Relaxed structures from a DFT study of these cases:
- C on O's site with added H near the interface of amorphous HfO2 on amorphous InGa3Zn2O8
- C on O's site near the interface of amorphous HfO2 on amorphous InGa3Zn2O8

They can include metastable forms and reference structures, such as a clean host or a free molecule. Learned potentials proposed many of the starting structures, and made any amorphous part.

A periodic cell (CGa30Hf40In10O159Zn20, charge +4), relaxed in HSE06:
260
Lattice="11 0 0 0 11 0 0 0 25.96" pbc="T T T"
Ga 0.906 4.857 0.203
O 0.646 1.3 0.403
Ga 1.859 9.318 0.578
O 4.555 5.73 0.684
O 0.689 7.918 0.724
O 4.356 10.971 0.665
O 10.28 5.821 0.922
O 3.525 8.454 0.915
Zn 4.786 1.889 1.001
In 9.771 2.414 1.134
O 7.698 9.941 1.327
Zn 7.296 0.839 1.73
O 1.861 5.484 1.699
O 7.248 5.867 1.669
Zn 7.13 7.954 1.819
In 9.782 9.834 1.881
O 1.018 10.307 1.937
O 6.238 2.612 2.145
Zn 5.769 4.58 2.074
Ga 4.545 9.767 2.12
Ga 1.423 1.262 2.151
O 3.173 2.004 2.182
Ga 0.53 6.762 2.265
O 9.131 7.806 2.33
O 0.615 2.997 2.409
O 9.348 0.846 2.506
Ga 8.932 5.559 2.531
In 3.489 6.763 2.461
O 8.903 3.69 2.559
Zn 2.674 3.824 2.706
O 5.26 8.057 2.871
O 5.801 0.041 3.022
O 1.731 7.843 3.152
O 4.285 4.92 3.358
O 10.617 5.758 3.536
O 3.349 10.164 3.456
Zn 7.56 2.842 3.639
Zn 4.079 1.001 3.704
Ga 1.524 9.646 3.735
Ga 0.23 4.054 3.898
O 10.325 9.646 4.043
O 1.199 0.724 4.072
O 8.187 6.058 4.261
In 10.117 0.8 4.525
In 9.09 7.941 4.48
Ga 6.78 10.621 4.495
O 1.962 4.27 4.574
Ga 5.497 7.837 4.72
O 7.134 8.856 4.682
O 3.526 6.899 4.882
O 8.053 0.947 4.961
O 10.308 2.947 5.042
O 6.652 3.551 5.131
Ga 3.528 5.05 5.158
O 3.743 1.933 5.293
Ga 7.265 5.187 5.547
O 1.668 9.324 5.604
O 5.935 6.413 5.76
O 5.937 0.176 6.036
In 1.963 1.204 6.006
Ga 2.816 8.041 6.109
Zn 5.122 2.872 6.184
O 9.775 7.888 6.44
O 4.624 8.667 6.377
O 10.854 0.341 6.587
Zn 0.017 9.349 6.623
Ga 7.497 1.073 6.772
Ga 10.54 3.357 6.802
O 4.124 4.52 6.862
O 8.043 5.169 7.248
Ga 4.802 10.339 7.164
O 1.158 2.631 7.308
O 10.634 5.111 7.277
O 3.106 0.011 7.419
Zn 5.682 7.229 7.446
O 6.363 2.272 7.61
O 9.172 2.309 7.589
Ga 9.245 6.553 7.563
O 2.146 7.42 7.714
O 8.356 10.762 7.827
Zn 1.065 5.871 8.15
Ga 9.968 0.639 8.245
O 7.431 7.604 8.283
In 7.779 3.569 8.626
O 0.438 9.829 8.666
O 5.821 10.309 8.704
Ga 4.348 4.671 8.753
Ga 7.51 9.383 8.842
Ga 2.231 10.348 8.89
Zn 1.919 2.615 8.988
O 4.647 6.678 9.033
Zn 5.546 1.486 9.248
O 10.289 6.896 9.162
O 3.892 2.908 9.281
Ga 2.906 7.412 9.447
O 6.147 4.644 9.497
O 2.49 5.473 9.56
O 3.465 9.186 9.621
O 2.018 0.79 9.965
Ga 10.745 8.675 9.952
O 9.947 1.071 10.102
O 7.223 2.084 10.12
O 8.971 9.297 10.086
In 6.514 6.592 10.152
O 8.994 4.127 10.395
Ga 9.673 5.845 10.594
O 6.455 8.715 10.621
O 1.242 3.16 10.733
O 1.368 7.823 10.654
Ga 4.906 9.807 10.7
O 4.94 0.631 10.894
Ga 8.328 0.976 11.063
Zn 0.574 0.459 11.162
In 3.398 1.958 11.23
Ga 1.989 4.826 11.239
O 8.311 6.848 11.2
Zn 7.187 3.572 11.501
O 0.114 5.314 11.597
Ga 8.058 8.76 11.681
In 10.388 3.129 11.833
O 0.025 9.682 11.815
O 3.522 3.882 12.037
O 8.087 10.627 12.292
O 5.91 6.038 12.358
O 4.476 9.123 12.386
Ga 1.051 8.233 12.455
O 8.056 2.107 12.59
C 6.514 4.993 12.728
O 2.686 0.806 12.792
O 10.912 1.349 12.833
O 2.175 6.027 12.93
O 10.603 7.446 13.305
Zn 5.744 7.964 13.256
Zn 10.025 10.555 13.324
O 7.616 8.289 13.406
O 9.585 4.219 13.521
O 1.155 3.561 13.583
Zn 3.432 10.159 13.566
Ga 2.881 4.199 13.732
Hf 0.153 5.54 13.694
O 6.751 4.822 14.003
O 2.069 8.642 13.959
Hf 7.396 0.926 14.145
Hf 1.53 1.51 14.24
Zn 8.923 7.62 14.551
O 4.083 5.258 14.668
Hf 3.057 7.06 14.797
O 5.743 2.063 14.915
O 8.835 10.8 14.917
O 4.899 7.89 15.01
O 0.385 10.878 14.956
O 3.125 2.792 15.141
O 6.05 10.541 15.121
O 8.493 2.254 15.349
Hf 8.637 4.253 15.305
O 9.754 5.989 15.275
O 1.415 5.8 15.36
O 2.924 10.969 15.368
Hf 5.273 3.916 15.514
O 0.657 2.201 16.028
Hf 9.964 1.044 16.176
Hf 4.694 0.641 16.268
O 7.856 7.745 16.314
Hf 6.156 8.884 16.347
Hf 1.271 9.566 16.32
O 6.942 4.694 16.486
O 2.606 7.94 16.559
O 10.796 7.999 16.679
Hf 0.109 5.961 16.894
O 9.912 4.237 16.952
Hf 2.232 2.965 17.137
O 4.38 3.824 17.246
O 4.744 9.911 17.409
O 10.371 10.42 17.366
O 6.053 1.313 17.667
O 5.414 7.446 17.727
O 3.517 1.552 17.803
Hf 9.114 8.645 17.785
O 1.602 4.71 17.885
O 7.468 9.836 17.905
O 9.536 1.731 18.023
Hf 6.775 6.054 18
O 2.109 10.118 17.964
Hf 3.502 8.262 18.436
O 1.182 2.024 18.653
O 8.352 6.957 18.79
Hf 5.29 2.859 18.891
Hf 10.406 3.466 18.898
O 10.736 5.87 18.899
O 1.614 7.741 19.161
O 5.976 4.863 19.276
Hf 6.593 0.159 19.384
Hf 10.151 0.265 19.35
Hf 2.742 0.523 19.429
O 3.673 6.395 19.485
O 10.091 9.012 19.5
O 8.821 4.347 19.814
O 6.993 2.216 19.87
Hf 1.694 5.775 19.857
O 4.737 1.026 20.005
O 3.531 9.56 20.036
O 0.905 10.866 20.285
O 8.41 10.941 20.288
O 4.177 3.463 20.437
O 0.684 4.021 20.443
O 10.039 2.015 20.488
Hf 9.456 6.223 20.487
Hf 0.852 8.851 20.695
O 6.257 9.784 20.942
Hf 4.627 5.361 21.13
O 2.468 1.661 21.181
O 0.297 6.84 21.279
Hf 7.766 3.344 21.394
O 8.274 7.595 21.402
Hf 0.655 2.298 21.617
O 2.602 5.668 21.678
O 6.567 4.926 21.82
O 5.314 7.198 21.903
Hf 4.469 9.11 21.881
Hf 8.184 9.577 21.879
O 10.332 9.53 22.008
Hf 4.28 2.079 22.1
O 2.346 8.468 22.091
O 9.007 5.21 22.22
O 4.305 0.01 22.542
O 6.297 2.235 22.519
O 4.222 4.048 22.888
Hf 7.189 6.618 22.886
O 8.756 2.72 23.051
Hf 1.689 6.79 23.111
O 0.52 3.462 23.203
O 0.499 0.93 23.271
O 7.209 8.65 23.464
O 8.721 10.686 23.555
Hf 10.732 10.171 23.859
Hf 9.673 4.348 23.968
O 0.365 8.211 23.958
O 4.338 8.931 24.01
O 3.223 1.729 24.051
O 5.852 5.964 24.421
O 3.165 6.386 24.377
Hf 7.151 2.168 24.454
O 0.359 5.78 24.486
O 8.644 6.389 24.488
Hf 3.963 10.861 24.586
O 6.119 0.282 24.682
Hf 1.314 2.188 24.723
Hf 4.178 4.483 24.819
O 1.959 10.277 24.982
O 8.056 3.889 25.133
Hf 7.525 9.928 25.178
O 5.438 2.992 25.392
Hf 10.236 7.337 25.396
Hf 4.69 7.463 25.372
O 2.37 3.837 25.493
O 10.719 3.481 25.578
O 9.647 9.359 25.564
Zn 7.277 5.519 25.767
O 8.251 1.24 25.917
O 6.4 8.297 25.941

A periodic cell (CGa30Hf40In10O159Zn20, charge +4), relaxed in HSE06:
260
Lattice="11 0 0 0 11 0 0 0 25.96" pbc="T T T"
Ga 0.907 4.859 0.224
O 0.652 1.328 0.434
Ga 1.871 9.332 0.592
O 4.57 5.741 0.689
O 0.693 7.941 0.728
O 4.373 10.996 0.674
O 10.295 5.835 0.941
O 3.544 8.473 0.911
Zn 4.804 1.91 1.021
In 9.758 2.462 1.156
O 7.716 9.958 1.325
Zn 7.317 0.865 1.74
O 1.879 5.524 1.698
O 7.281 5.897 1.681
Zn 7.163 7.983 1.816
In 9.796 9.863 1.885
O 1.028 10.334 1.945
Zn 5.806 4.603 2.039
Ga 4.586 9.805 2.123
Ga 1.437 1.31 2.159
O 3.189 2.042 2.191
O 6.258 2.65 2.171
Ga 0.543 6.8 2.271
O 0.642 3.064 2.413
In 3.512 6.811 2.432
O 9.155 7.836 2.36
O 9.362 0.88 2.504
O 8.915 3.73 2.615
Ga 8.945 5.604 2.58
Zn 2.68 3.869 2.68
O 5.322 8.105 2.838
O 5.832 0.088 3.023
O 1.749 7.888 3.143
O 4.32 4.932 3.306
O 3.381 10.214 3.45
O 10.636 5.808 3.556
Zn 4.099 1.049 3.717
Zn 7.534 2.92 3.692
Ga 1.554 9.7 3.717
Ga 0.265 4.114 3.907
O 1.217 0.793 4.065
O 10.31 9.719 4.058
O 8.214 6.12 4.316
In 10.129 0.862 4.517
In 9.103 8.01 4.511
Ga 6.814 10.709 4.51
O 1.99 4.392 4.59
Ga 5.552 7.87 4.685
O 7.156 8.939 4.721
O 3.625 6.973 4.775
O 8.071 1.066 4.961
O 10.393 2.998 5.075
Ga 3.635 5.118 5.055
O 6.67 3.673 5.206
O 3.738 2.06 5.269
O 1.682 9.366 5.558
Ga 7.371 5.278 5.687
O 5.943 6.434 5.771
O 5.912 0.384 5.968
In 1.941 1.37 5.997
Ga 2.86 8.099 6.007
Zn 5.132 2.924 6.196
O 4.637 8.804 6.255
O 9.838 7.944 6.449
O 10.917 0.437 6.582
Zn 0.073 9.41 6.611
Ga 7.489 1.248 6.777
Ga 10.541 3.467 6.833
O 3.844 4.623 6.875
Ga 4.738 10.497 7.026
O 10.974 5.199 7.215
O 3.031 0.086 7.344
O 8.27 5.249 7.339
O 1.21 2.799 7.358
Zn 1.872 5.332 7.412
Zn 5.674 7.42 7.37
Ga 9.667 6.497 7.526
O 2.217 7.317 7.53
O 6.373 2.443 7.647
O 9.185 2.435 7.588
O 8.36 10.888 7.767
Ga 9.987 0.79 8.169
O 7.273 7.846 8.329
O 0.463 9.78 8.622
O 5.705 10.516 8.567
Ga 4.384 4.705 8.781
Ga 7.327 9.608 8.791
In 7.784 3.579 8.857
O 4.647 6.735 8.857
Ga 2.215 10.432 8.853
Zn 2.002 2.755 9.053
Zn 5.606 1.481 9.312
O 3.996 2.912 9.298
O 10.174 7.117 9.265
Ga 2.918 7.384 9.285
O 2.618 5.349 9.361
O 6.122 4.711 9.607
O 3.361 9.209 9.618
O 2.001 0.887 9.917
Ga 10.474 8.866 9.865
O 10.181 1.118 10.034
O 7.439 1.77 9.987
In 6.412 6.852 10.095
O 8.783 9.706 10.141
O 9.198 4.199 10.252
Ga 9.547 5.964 10.616
O 6.402 9.031 10.602
Ga 8.526 0.607 10.756
O 1.485 3.407 10.85
O 1.723 7.3 10.802
Ga 4.733 9.851 10.802
O 4.883 0.645 10.925
Ga 1.781 5.341 11.046
O 8.244 7.062 11.196
Zn 0.744 0.378 11.285
In 3.38 1.964 11.265
In 10.497 3.142 11.645
O 10.969 5.376 11.629
O 0.103 9.492 11.568
Zn 5.667 4.503 11.671
O 5.351 6.375 11.804
Ga 7.872 8.877 11.769
O 4.056 3.524 12.384
Ga 1.056 8.079 12.38
O 8.205 10.811 12.423
O 4.465 9.209 12.483
O 2.437 0.665 12.688
O 10.794 1.34 12.77
O 7.24 2.254 12.815
C 6.833 3.432 12.851
O 2.177 5.806 12.93
Zn 5.593 7.723 13.12
O 10.608 7.37 13.322
Zn 9.989 10.589 13.405
O 9.605 4.017 13.524
O 7.474 8.35 13.472
O 1.177 3.458 13.585
Ga 2.897 4.136 13.627
Zn 3.31 10.106 13.608
Hf 0.1 5.412 13.715
O 2.052 8.498 13.898
O 6.864 4.042 14.032
Hf 7.268 0.705 14.297
Hf 1.486 1.486 14.261
Zn 8.867 7.555 14.491
O 4.053 5.152 14.715
Hf 3.029 6.958 14.812
O 0.321 10.797 14.91
O 4.879 7.754 14.976
O 5.625 1.843 15.073
O 8.759 10.624 15.058
O 3.057 2.666 15.196
O 9.679 5.881 15.24
O 5.967 10.405 15.171
Hf 8.613 4.091 15.305
O 8.44 2.083 15.367
O 1.355 5.728 15.364
O 2.833 10.886 15.378
Hf 5.205 3.753 15.517
O 0.589 2.104 16.046
Hf 9.913 0.936 16.221
O 7.838 7.649 16.307
Hf 6.112 8.722 16.315
Hf 1.226 9.489 16.345
Hf 4.601 0.506 16.351
O 6.89 4.646 16.428
O 2.573 7.875 16.553
O 10.757 7.915 16.681
Hf 0.043 5.878 16.887
O 9.863 4.149 16.983
Hf 2.193 2.876 17.154
O 4.346 3.709 17.277
O 4.701 9.75 17.416
O 10.389 10.334 17.399
O 5.996 1.191 17.722
O 5.382 7.316 17.71
Hf 9.07 8.572 17.79
O 3.461 1.455 17.852
O 1.552 4.624 17.882
O 7.431 9.744 17.931
Hf 6.76 5.947 17.981
O 2.088 10.043 17.975
O 9.486 1.643 18.052
Hf 3.486 8.185 18.436
O 1.116 1.937 18.67
O 8.328 6.878 18.782
Hf 5.262 2.776 18.921
Hf 10.39 3.389 18.912
O 10.719 5.815 18.903
O 1.601 7.677 19.174
O 5.97 4.77 19.274
Hf 6.584 0.087 19.412
Hf 10.149 0.198 19.375
Hf 2.722 0.434 19.482
O 3.655 6.314 19.481
O 10.064 8.931 19.51
O 8.81 4.288 19.832
O 6.978 2.151 19.89
Hf 1.675 5.71 19.857
O 3.539 9.494 20.037
O 4.715 0.969 20.053
O 0.896 10.783 20.314
O 8.404 10.879 20.3
O 10.024 1.949 20.514
O 4.15 3.414 20.456
O 0.666 3.965 20.452
Hf 9.434 6.175 20.48
Hf 0.818 8.77 20.704
O 6.244 9.736 20.974
Hf 4.611 5.315 21.133
O 2.441 1.613 21.2
O 0.276 6.778 21.293
Hf 7.744 3.301 21.401
O 8.253 7.555 21.394
Hf 0.635 2.264 21.64
O 2.584 5.623 21.682
O 6.552 4.891 21.819
O 5.293 7.157 21.913
Hf 4.455 9.069 21.896
Hf 8.175 9.532 21.892
O 10.313 9.483 22.02
Hf 4.265 2.042 22.111
O 2.336 8.423 22.09
O 8.981 5.187 22.229
O 6.279 2.21 22.538
O 4.283 10.979 22.553
O 4.215 4.025 22.899
Hf 7.185 6.58 22.882
O 8.744 2.704 23.065
Hf 1.69 6.753 23.119
O 0.512 3.447 23.217
O 0.485 0.915 23.3
O 7.206 8.614 23.476
O 8.716 10.663 23.557
Hf 10.724 10.149 23.858
Hf 9.67 4.339 23.972
O 0.382 8.196 23.966
O 4.33 8.919 24.021
O 3.221 1.72 24.064
O 5.862 5.947 24.431
O 3.175 6.37 24.381
Hf 7.148 2.164 24.467
O 0.361 5.767 24.497
O 8.657 6.382 24.488
Hf 3.965 10.853 24.597
O 6.126 0.273 24.686
Hf 1.314 2.184 24.741
Hf 4.179 4.475 24.821
O 1.965 10.288 24.998
O 8.058 3.89 25.146
Hf 7.529 9.916 25.177
O 5.443 2.993 25.411
Hf 10.247 7.331 25.4
Hf 4.707 7.456 25.371
O 2.371 3.834 25.512
O 10.716 3.489 25.592
O 9.652 9.352 25.565
Zn 7.305 5.537 25.777
O 8.256 1.261 25.932
O 6.412 8.294 25.943

A periodic cell (CGa30Hf40In10O159Zn20, charge +3, net moment 1 μB), relaxed in HSE06:
260
Lattice="11 0 0 0 11 0 0 0 25.96" pbc="T T T"
Ga 0.9 4.854 0.196
O 0.638 1.302 0.405
Ga 1.851 9.309 0.572
O 4.548 5.72 0.697
O 0.666 7.924 0.74
O 4.342 10.965 0.675
O 10.274 5.817 0.933
O 3.513 8.439 0.924
Zn 4.776 1.883 1.001
In 9.765 2.41 1.128
O 7.681 9.935 1.318
Zn 7.286 0.832 1.712
O 1.851 5.481 1.698
O 7.236 5.847 1.671
Zn 7.116 7.94 1.809
In 9.763 9.821 1.864
O 1.008 10.305 1.927
Ga 1.41 1.259 2.146
O 6.233 2.599 2.144
Zn 5.749 4.566 2.054
Ga 4.532 9.755 2.12
O 3.162 1.994 2.187
Ga 0.518 6.749 2.268
O 9.098 7.789 2.336
O 0.608 2.996 2.417
O 9.338 0.835 2.5
Ga 8.915 5.554 2.537
In 3.479 6.75 2.461
O 8.904 3.684 2.565
Zn 2.642 3.815 2.703
O 5.258 8.044 2.87
O 5.784 0.029 3.017
O 1.711 7.83 3.165
O 4.269 4.891 3.355
O 10.598 5.754 3.547
O 3.334 10.141 3.459
Zn 7.552 2.838 3.631
Zn 4.054 0.981 3.705
Ga 1.492 9.644 3.715
Ga 0.199 4.041 3.911
O 10.313 9.628 4.019
O 1.178 0.716 4.064
O 8.165 6.035 4.281
In 10.099 0.776 4.517
In 9.084 7.92 4.481
Ga 6.77 10.617 4.485
O 1.935 4.269 4.58
Ga 5.512 7.825 4.712
O 7.134 8.853 4.688
O 3.512 6.875 4.861
O 8.046 0.927 4.964
O 10.283 2.914 5.041
O 6.641 3.521 5.133
Ga 3.518 5.026 5.144
O 3.703 1.898 5.302
Ga 7.237 5.161 5.568
O 1.644 9.357 5.588
O 5.914 6.403 5.764
O 5.907 0.201 6.003
In 1.921 1.164 6.011
Ga 2.806 8.067 6.036
Zn 5.113 2.819 6.168
O 4.612 8.657 6.337
O 9.75 7.876 6.445
O 10.819 0.31 6.595
Zn 0.008 9.323 6.653
Ga 7.491 1.066 6.775
Ga 10.48 3.325 6.81
O 4.13 4.478 6.833
Ga 4.783 10.329 7.119
O 10.525 5.112 7.155
O 1.106 2.599 7.306
O 7.942 5.155 7.3
O 3.087 10.991 7.442
Zn 5.636 7.206 7.457
O 6.339 2.246 7.626
O 9.113 2.273 7.597
Ga 9.14 6.566 7.578
O 2.096 7.484 7.638
O 8.332 10.728 7.83
Zn 0.984 5.938 7.875
Ga 9.929 0.607 8.259
O 7.402 7.583 8.279
O 5.822 10.275 8.625
In 7.729 3.552 8.7
Ga 4.266 4.619 8.718
O 0.416 9.836 8.702
Ga 7.486 9.357 8.858
Ga 2.231 10.302 8.921
Zn 1.899 2.494 8.975
O 4.577 6.617 9.023
O 10.261 6.915 9.122
Zn 5.516 1.334 9.184
O 3.819 2.873 9.313
O 2.343 5.408 9.27
Ga 2.83 7.361 9.384
O 6.04 4.595 9.574
O 3.456 9.114 9.612
O 2.025 0.73 10.022
Ga 10.742 8.662 9.997
O 9.823 1.035 10.122
O 8.96 9.29 10.135
O 7.047 2.11 10.189
O 9.096 4.147 10.216
In 6.466 6.554 10.184
Ga 9.642 5.861 10.553
O 1.357 7.778 10.627
O 6.417 8.673 10.587
O 1.052 3.052 10.656
O 4.912 0.485 10.824
Ga 4.844 9.679 10.781
Ga 1.67 4.75 10.864
Zn 0.495 0.509 11.145
Ga 8.182 0.982 11.078
O 8.278 6.84 11.18
In 3.45 1.827 11.274
Zn 6.379 3.466 11.475
O 0.077 5.353 11.599
Ga 8.004 8.79 11.699
In 10.1 3.084 11.81
O 0.142 9.671 11.87
O 7.743 10.655 12.248
O 4.417 3.373 12.257
O 5.922 6.09 12.376
Ga 1.176 8.132 12.505
O 4.435 9.009 12.454
O 8.197 2.132 12.572
C 6.545 5.021 12.725
O 0.043 1.459 12.833
O 2.781 0.764 12.926
Ga 3.226 4.633 12.907
O 2.258 6.403 12.993
O 10.658 7.402 13.309
Zn 5.793 7.935 13.361
O 7.665 8.295 13.418
O 1.638 3.75 13.458
Zn 10.431 10.562 13.458
O 9.82 4.12 13.625
Hf 0.286 5.524 13.724
Zn 3.467 10.091 13.684
O 6.889 4.897 13.96
Hf 7.514 0.867 14.112
Hf 1.675 1.823 14.171
O 2.018 8.671 14.154
O 4.076 5.213 14.479
Zn 8.985 7.595 14.534
O 9.061 10.805 14.808
O 5.914 2.068 14.868
Hf 3.107 7.048 14.884
O 0.658 0.052 15.025
O 4.956 7.886 15.099
O 6.172 10.568 15.201
O 8.613 2.221 15.342
Hf 8.672 4.223 15.324
O 9.81 5.96 15.257
O 3.377 2.427 15.373
Hf 5.205 3.859 15.407
O 1.467 5.795 15.414
O 3.216 10.608 15.558
O 0.723 2.419 15.951
Hf 10.125 1.083 16.148
Hf 4.741 0.753 16.227
O 7.885 7.761 16.302
Hf 1.441 9.572 16.295
O 6.92 4.66 16.42
Hf 6.203 8.94 16.449
O 2.688 7.892 16.671
O 10.866 7.984 16.669
Hf 0.133 5.958 16.905
O 9.87 4.275 17.01
Hf 2.314 2.979 17.169
O 4.407 3.892 17.21
O 10.441 10.428 17.334
O 6.117 1.372 17.647
Hf 9.199 8.625 17.747
O 4.947 9.989 17.692
O 5.462 7.445 17.776
O 3.607 1.586 17.881
O 1.622 4.715 17.919
Hf 6.809 6.027 17.941
O 7.597 9.863 17.878
O 9.622 1.743 17.991
O 2.197 10.096 18.006
Hf 3.57 8.277 18.496
O 1.238 2.015 18.62
O 8.394 6.93 18.748
Hf 5.321 2.874 18.865
Hf 10.445 3.466 18.901
O 10.772 5.88 18.922
O 1.659 7.74 19.206
Hf 6.548 0.111 19.308
Hf 10.135 0.245 19.321
O 6.028 4.858 19.254
Hf 2.775 0.519 19.438
O 3.709 6.39 19.514
O 10.129 8.998 19.488
O 8.866 4.344 19.843
O 6.997 2.206 19.873
Hf 1.716 5.773 19.868
O 4.76 1.022 20.041
O 3.478 9.561 20.132
O 0.891 10.89 20.277
O 8.385 10.921 20.254
O 4.199 3.466 20.424
O 10.049 1.999 20.467
O 0.721 3.996 20.456
Hf 9.469 6.238 20.476
Hf 0.898 8.873 20.692
O 6.241 9.751 20.921
Hf 4.643 5.356 21.126
O 2.479 1.651 21.196
O 0.311 6.846 21.294
Hf 7.771 3.328 21.368
O 8.258 7.599 21.381
Hf 0.658 2.269 21.609
O 2.62 5.664 21.694
O 6.581 4.916 21.814
Hf 8.171 9.581 21.846
O 5.316 7.186 21.926
Hf 4.483 9.106 21.909
O 10.326 9.528 21.997
Hf 4.303 2.066 22.075
O 2.34 8.47 22.148
O 9.015 5.249 22.237
O 6.309 2.226 22.531
O 4.33 0.01 22.565
O 4.231 4.029 22.884
Hf 7.196 6.612 22.876
O 8.767 2.717 23.034
Hf 1.679 6.787 23.104
O 0.517 3.445 23.2
O 0.496 0.915 23.276
O 7.192 8.651 23.449
O 8.704 10.681 23.545
Hf 10.708 10.162 23.842
Hf 9.677 4.339 23.948
O 0.347 8.205 23.968
O 4.337 8.931 24.037
O 3.219 1.727 24.064
Hf 7.155 2.167 24.448
O 5.843 5.949 24.422
O 3.156 6.371 24.388
O 0.349 5.776 24.491
O 8.625 6.406 24.504
Hf 3.957 10.864 24.595
O 6.12 0.284 24.707
Hf 1.311 2.182 24.719
Hf 4.173 4.468 24.804
O 1.96 10.273 24.986
O 8.054 3.892 25.113
Hf 7.511 9.907 25.16
O 5.44 2.989 25.401
Hf 10.224 7.33 25.397
Hf 4.68 7.444 25.37
O 2.365 3.831 25.497
O 10.713 3.481 25.577
O 9.627 9.354 25.564
Zn 7.271 5.515 25.762
O 8.262 1.252 25.918
O 6.397 8.275 25.936
